Simulation summary

Q: What does r2SCAN+U give for Tc₂NiMgO₆ (R32, #155)?
A: The calculated density is 5.91 g/cc and the energy above the convex hull of competing phases is 23 meV per atom.

Q: What does PBE give for YAs (P6₃/mmc, #194) (spin-paired calculation)?
A: The calculated density is 5.31 g/cc, the crystal binding energy relative to isolated atoms is 5.00 eV per atom and the electronic density of states at the Fermi level N(EF) is 0.11 per eV per atom.
As measured, YAs (Fm-3m) has a cohesive energy of 1043 kJ/mol, or 5.405 eV per atom (heats of formation). As measured, YAs (cubic, Fm-3m) has a density of 5.59 g/cm³.

Task: estimate the r2SCAN result for AlLiO₂ (I4̄2d, #122).
Answer: calculated density 2.72 g/cc, energy above the convex hull of competing phases 30 meV per atom and crystal binding energy relative to isolated atoms 5.65 eV per atom
In the lab, AlLiO2 (phase not stated) shows a density of 2.554 g/cm³.

Q: What does r2SCAN give for FeCuSrF₇ (C2/c, #15)?
A: The calculated density is 3.96 g/cc, the energy above the convex hull of competing phases is 47 meV per atom and the crystal binding energy relative to isolated atoms is 4.49 eV per atom.

Q: What does r2SCAN+U give for Co₂ClF₃ (R3̄m, #166)?
A: The calculated density is 3.75 g/cc.

Task: estimate the r2SCAN result for CuNaS (Fddd, #70).
Answer: calculated density 3.19 g/cc, energy above the convex hull of competing phases 73 meV per atom and crystal binding energy relative to isolated atoms 3.38 eV per atom

Q: What does r2SCAN give for KIO3 (R3m)?
A: The calculated density is 2.48 g/cc and the crystal binding energy relative to isolated atoms is 3.00 eV per atom.
Measurements on KIO3 (monoclinic) find a density of 3.93 g/cm³ (305 K).

Q: What does r2SCAN give for Ru₃CeB₂ (P6/mmm, #191)?
A: The calculated density is 9.79 g/cc, the energy above the convex hull of competing phases is -23 meV per atom, the crystal binding energy relative to isolated atoms is 6.41 eV per atom and the electronic density of states at the Fermi level N(EF) is 0.65 per eV per atom.

Q: What does r2SCAN give for TaO₂F (P4/mmm, #123)?
A: The calculated density is 6.37 g/cc and the crystal binding energy relative to isolated atoms is 6.75 eV per atom.

Task: estimate the r2SCAN result for CeB2 (P6/mmm).
Answer: calculated density 7.25 g/cc, crystal binding energy relative to isolated atoms 5.98 eV per atom and electronic density of states at the Fermi level N(EF) 0.61 per eV per atom

Task: estimate the r2SCAN+rVV10 result for AuAgTl₂Cl₄ (P4₂/mcm, #132).
Answer: calculated density 6.92 g/cc and crystal binding energy relative to isolated atoms 2.97 eV per atom

Q: What does PBE give for Ba2MgP2 (Ibam)?
A: The calculated density is 3.97 g/cc and the crystal binding energy relative to isolated atoms is 3.47 eV per atom.